DFT results

compound & space group & case & functional & remark & smallest-magnitude principal value of the ²⁹Si hyperfine tensor [MHz] & ²⁹Si principal hyperfine coupling constant (intermediate in magnitude) [MHz] & ²⁹Si principal hyperfine coupling constant of largest magnitude [MHz] \\
\hline
4H-SiC & P63mc & Be on Si's site next to Be on Si's site, 4H polytype, charge -1, spin 1/2, on the hexagonal site of Si and the hexagonal site of Si, about C1 symmetry, nucleus: Si with 4 C at 1.87 to 1.89 Å, 1.87 Å from the atom with the most spin & DFT-HSE06 & the isotropic part lacks core polarization & 22.5 & 23.1 & 24.7 \\